DFT results

1. BiS$_{2}$ [C2/m], uniaxial strain ε = +1.6% along [001]: r²SCAN+rVV10 hole mass (harmonic mean over directions) 0.319 m_e